- isolated Sn adatom on Ir(111): r2SCAN+rVV10 distance to the nearest Ir atom (at the easiest hop's saddle) 2.62 Å, height above the clean surface's outermost atom (at the easiest hop's saddle) 2.24 Å, Bader charge (at the easiest hop's saddle) 0.68 e, magnitude of its Hirshfeld spin moment (at the easiest hop's saddle) 0.00 μB